Compound & Symmetry & System & Method & Remark & Result & lab value \\
\hline
β1-Ni$_{3}$Si & - & at 6 GPa & r2SCAN & doubtful & electron-phonon coupling constant λ 0.119; electrons' mean free path at 300 K 9.718 nm & - \\
B19 MoPt & - & - & PBEsol & - & electron-phonon coupling constant λ 0.518; electrons' mean free path at 300 K 5.427 nm & - \\
Rb & Im-3m & - & r2SCAN & - & electron-phonon coupling constant λ 0.098; electrons' mean free path at 300 K 52.73 nm & - \\
α-NiS & P63/mmc & at 15 GPa & PBEsol & doubtful & electron-phonon coupling constant λ 0.674 & - \\
Cr3Si-type Nb$_{3}$Sb & - & at 9 GPa & r2SCAN & - & electron-phonon coupling constant λ 0.328; electrons' mean free path at 300 K 6.255 nm & Nb3Sb (A15, Pm-3n) at ambient pressure: electron–phonon coupling constant 0.3 \\
rock-salt InSe & Fm-3m & - & PBEsol & - & electron-phonon coupling constant λ 1.242; electrons' mean free path at 300 K 2.898 nm & - \\
NaCl-type LaS & - & - & PBEsol & - & electron-phonon coupling constant λ 0.356; electrons' mean free path at 300 K 7.990 nm & - \\
rock-salt ZrC & Fm$\bar{3}$m & - & r2SCAN & - & electron-phonon coupling constant λ 0.192; electrons' mean free path at 300 K 21.07 nm & - \\
TaW$_{2}$Nb & F$\bar{4}$3m & on the lattice of TaW2Mo & PBEsol & - & electron-phonon coupling constant λ 0.373 & - \\
Cu & - & - & r2SCAN & - & electron-phonon coupling constant λ 0.125; electrons' mean free path at 300 K 39.89 nm & electron–phonon coupling constant 0.08 (femtosecond pump-probe reflectivity) \\
Na & Im$\bar{3}$m & - & PBEsol & - & electron-phonon coupling constant λ 0.182; electrons' mean free path at 300 K 38.88 nm & electron–phonon coupling constant 0.16 (recommended thermodynamic lambda) \\
L12 ScAl$_{3}$ & - & - & r2SCAN & - & electron-phonon coupling constant λ 0.201; electrons' mean free path at 300 K 22.72 nm & - \\